Crystal, Symmetry, Method, Remark, net spin moment [μB/atom]
Ho3CO2, C2/c, r²SCAN, 4f moments left out, 0.00
LaNiZn, Pnma, r²SCAN, -, 0.00
CaFe3Si4O12, C2, r2SCAN+U, -, 0.00
Cu5Si2, C2/m, r²SCAN, -, 0.00
Ba2Au17, R-3m, r²SCAN, -, 0.00
Tm3NiAl3Si2, P-62m, r2SCAN+rVV10, 4f moments left out, 0.00
Hf5ZrN6, P3m1, r²SCAN, -, 0.00
Ge3TeSe2, P3m1, HSEsol, -, 0.00
Mg2Rh5GeB2, P4/mbm, r²SCAN, -, 0.00
InSbSe3, Cmc21, r2SCAN+rVV10, -, 0.00
BaPbOTe, C2/m, r2SCAN+rVV10, -, 0.00
PbIBr2, C2/m, optB86b-vdW, -, 0.00